DFT results

| Formula | Symmetry | System | Theory | Remark | Result |
|---|---|---|---|---|---|
| diamond cubic elemental silicon | Fd$\bar{3}$m | V$_{\mathrm{Si}}$–Te$_{\mathrm{Si}}$ complex, charge +1, spin 1/2, about Cs symmetry, nucleus: Si with 4 Si at 2.35 to 2.36 Å, 5.91 Å from the atom with the most spin, mean of 2 alike | PBEsol on HSE06 geometries | - | net unpaired spin inside the atomic Voronoi polyhedron 0.017 electrons |
| baddeleyite-type hafnium dioxide | - | H$_{\mathrm{i}}$–F$_{\mathrm{O}}$ complex, charge -1, spin 1/2, on the O site with 3 Hf at a mean 2.08 Å, about C1 symmetry, nucleus: Hf with 7 O at 2.07 to 2.30 Å, 3.25 Å from the atom with the most spin | HSE | this charge is never the stable one | net unpaired spin inside the atomic Voronoi polyhedron 0.205 electrons; local s-channel spin population (PAW-sphere projection) 0.001 electrons; net p-electron spin within the atom's projector augmented-wave sphere 0.003 electrons; N$_d$↑ − N$_d$↓ in the atom's PAW sphere 0.174 electrons |